rev-vdW-DF2 gives atomic aluminum adsorbed on iridium (111) an adsorbate net charge from Bader charge analysis of 1.35 e, a work function shift on adsorption at 1 adsorbate per 1.03 nm² of -0.57 eV and a top harmonic vibrational frequency of the adsorbed species of 314 cm⁻¹.
harmonic transition-state theory on optB88-vdW//rev-vdW-DF2 gives the surface dissociation step HCO* + * → CO* + H* on Al/Sc-terminated Al3Sc(111) (remark: the same calculation in rev-vdW-DF2 missed its lab check on barriers) a log10(k1/s⁻¹), forward step, T = 200 °C of 5.2, a log10(k1/s⁻¹), forward step, T = 300 °C of 6.9, a log10(k1/s⁻¹), forward step, T = 400 °C of 8.0 and a log10(k_rev/s⁻¹) at 300 °C, per site at unit coverages of 6.3.
r2SCAN+rVV10 with HSE06 band edges gives Na_i in orthorhombic GeAsSe (Pnna, No. 52) (μi = μi(pure element) for every species) (remark: a lower state may be missing; not checked against measurements) a formation energy for EF in the middle of the band gap of -1.23 eV and an equilibrium charge state for a mid-gap Fermi level of 1 e.
TASK on r2SCAN geometries predicts that Ce-substituted InGaZnO4 (R3m, 25% of the In sublattice, 3.1×10²¹ cm⁻³) (crystalline, separate Ga and Zn layers, periodic dopants (q = 0), undoped r2SCAN cell, w/o SOC) (remark: not checked against measurements; dopant states pin the Fermi level, so the carrier count is an estimate) has a Ce-projected weight of the conduction-band edge of 0.7 % and a CBM spin splitting (minority − majority) of 0.012 eV.
ωB97M-V/SMD//B3LYP-D4 with 12 explicit outer waters plus a DLPNO-CCSD(T) correction found without them predicts that the substitution step from [VO2(OH)2]⁻ to [VO2(H2PO4)(OH)]⁻ in water (H3PO4 consumed, H2O released) (ligand, in any protonation state: phosphate) (remark: not checked against measurements, and ωB97M-V/SMD's mean absolute error on binding constants is 1.8 log units; a large T1 diagnostic) has a log K at 25 °C of 4.4.
scalar-relativistic r2SCAN predicts that a pair of neutral Ti and Rb atoms in vacuum (spin-polarized (unrestricted), lowest state found) has a net number of unpaired electrons at 2.2 Å of 3, a net number of unpaired electrons at 2.4 Å of 3, a net number of unpaired electrons at 2.6 Å of 3 and a net number of unpaired electrons at 2.8 Å of 3.
hybrid DFT (HSE06) predicts that orthorhombic Al5La4Br2 (Cmmm, No. 65) (r2SCAN-relaxed structure, c < a < b) has a ballistic-limit conductance per cross-sectional area, current crossing the (001) plane of 0.177 ×10¹⁵ S/m², a ballistic-limit conductance per cross-sectional area, current crossing the (100) plane of 0.109 ×10¹⁵ S/m², a ballistic-limit conductance per cross-sectional area, current crossing the (010) plane of 0.113 ×10¹⁵ S/m², a ballistic-limit conductance per cross-sectional area, current crossing the (110) plane of 0.120 ×10¹⁵ S/m², a ballistic-limit conductance per cross-sectional area, current crossing the (101) plane of 0.174 ×10¹⁵ S/m² and a ballistic-limit conductance per cross-sectional area, current crossing the (011) plane of 0.176 ×10¹⁵ S/m².
DFT (r2SCAN) gives an O atom (bonded to 3 In and 1 Zn; 3.02 Å from the defect) at an O vacancy (charge 0; the missing O was bonded to 4 In; nearest metals In at 1.7 Å, In at 1.9 Å, In at 2.1 Å, In at 2.6 Å and Zn at 3.2 Å) in non-crystalline In–Ga–Zn oxide with [In]:[Ga]:[Zn] = 5:1:3 (remark: not checked against measurements; a learned potential made the glass; it may ionize in a larger cell; with the core hole its sign may differ) an O 1s BE shift (initial state only) vs. mean O BE of the defect-free film of -0.18 eV and a ΔEB(O 1s, initial state) with respect to the same site in the defect-free cell of -0.03 eV.
scalar-relativistic r2SCAN gives a pair of neutral Ir and Pt atoms in vacuum (lowest state found, a positive value means Pt is the positive end of the dipole) a μ(R = 1.6 Å) of -0.05 D, a μ(R = 1.8 Å) of 0.06 D, a μ(R = 2 Å) of -0.07 D and a μ(R = 2.2 Å) of -0.50 D.
HSE06-D3(BJ)//r2SCAN+rVV10 predicts that the etch step (*Ge)2(*SiCl)GeCl + Cl2(g) → (*Ge)2GeCl2 + *SiCl2 (Cl2 breaking the Ge-Si dimer bond) on Si0.5Ge0.5(100)-(2×1), with one Cl on each dimer atom (at the Ge that starts bonded to Cl at 2.16, Ge at 2.44, Ge at 2.45 and Si at 2.47 Å, whose 2.47 Å bond breaks, 1.22 nm² cell) (remark: r2SCAN+rVV10 missed its lab check on barriers; a lower path may exist; a state is metallic, and so sensitive to the k-mesh; its electronic state is in doubt; one random arrangement of the alloy) has an activation energy from the adsorbed state of 1.66 eV, a transition-state energy relative to the separated reactants of 1.46 eV, a reverse barrier of 3.08 eV and an overall activation barrier ΔE‡ (largest uphill difference between any state and a subsequent one) of 1.66 eV.
r2SCAN + Boltzmann transport with electron-phonon scattering gives orthorhombic Pt3Ta (Pmmn, No. 59) (axes a < c < b) (remark: this method missed its lab check) a phonon-limited electrical resistivity along a at 295 K of 25.3 micro-ohm cm, a ρph along the b axis at 295 K of 27.7 micro-ohm cm, a ρph along the c axis at 295 K of 67.1 micro-ohm cm, a phonon-limited electrical resistivity at 295 K from the direction-averaged conductivity of 33.1 micro-ohm cm and a λ_mfp at 295 K, from ρλ/ρe-ph of 4.70 nm.
r2SCAN on r2SCAN+rVV10 geometries predicts that the reaction Si-N + HF → Si-F + H-N of one molecule with one Si-N bond in a-Si2N2O (for cleavage of one 1.75 Å bond selected for a low transition-state energy, where the attacked Si has 4 N neighbors and the departing N has 3 Si neighbors, with angles of 115° and 154° to the bond at that N) (remark: not checked against measurements; a learned potential made the glass) has a pre-reaction complex (PRC) formation energy from the free gas molecule and the empty glass host of -0.23 eV.